Calculated properties

silicon (100)-(2×1) surface with one NH$_2$ group and one hydrogen atom per dimer and the groups lined up on one side of the row, band of the scissor of NH2 bonded to Si (2 modes per cell) at the reacting site after the step N-H* + SiMe3(NMe2) → N-SiMe3* + HNMe2, 1.2 nm² cell by r2SCAN+rVV10 (remark: not checked against measurements; the product may have lower forms) → IR band intensity per simulation cell (electric field along the surface normal) 9.9 km/mol
amorphous SiO$_2$ surface with 4.1 OH groups per nm², band of the skeletal bend at CH bonded to two C and Hf (mixed with the skeletal bend at Hf bonded to five C, N and two O; bend of CH bonded to two C and Hf; 2 modes per cell) at the reacting site before the step O-H* + (O)2Hf(C5H5)(NMe2)* → (O)3Hf(C5H5)* + HNMe2 (earlier: HfCp(NMe2)3 binds at O-H and loses NMe2 as HNMe2, then the grafted group loses NMe2 as HNMe2 to another O-H), 1.5 nm² cell by r2SCAN+rVV10 (remark: not checked against measurements; one small patch, and a learned potential made the glass) → IR band intensity per simulation cell (electric field along the surface normal) 0.3 km/mol
(0001)-oriented β-Si$_3$N$_4$ with 6.0 NH$_2$ and 6.0 NH surface species per nm², band of the scissor of NH2 bonded to Si (3 modes per cell) at the reacting site before the step N-H* + Ru(EtCp)(dmpd) → N-Ru(EtCp)* + Hdmpd (dmpd = 2,4-dimethylpentadienyl), 1.5 nm² cell by rev-vdW-DF2 (remark: not checked against measurements) → IR band intensity per simulation cell (electric field along the surface normal) 86 km/mol
amorphous HfO$_2$ surface with 6.7 OH groups per nm², band of the bend of OH bonded to two Hf (the highest in wavenumber of 4 such; one mode per cell) at the reacting site before the step O-H* + HfCl4 → O-HfCl3* + HCl, 1.2 nm² cell by rev-vdW-DF2 (remark: not checked against measurements; one small patch, and a learned potential made the glass) → IR band intensity per simulation cell (electric field along the surface normal) 9.6 km/mol